Calculated properties

We ran ωB97X on rubidium cadmium trichloride (RbCdCl3) in P63/mmc, #194 and found that its calculated band-gap energy is 9.70 eV.

We ran vdW-DF2 on Mg2PbGeP2As2 in C2, #5 and found that its shear modulus (VRH average) is 22.77 GPa, its Young's modulus (Voigt–Reuss–Hill average) is 58.02 GPa, its Γ-point frequency of the computational cell's topmost phonon branch is 322.1 cm-1, its ν (Hill average) is 0.274, its longitudinal sound velocity vl (polycrystalline) is 4.268 km/s and its transverse sound velocity vt of the polycrystalline aggregate is 2.381 km/s.

When Hg5Cu in P4/mmm, #123 is calculated with HSE06, the cell volume per atom is 22.4 A^3/atom.

When Zn5S2Se2Te in R3m (+1.5% biaxial strain in the (10-10) plane) is calculated with r2SCAN (remark: without LO-TO splitting), the top zone-centre optical mode is 321 cm-1.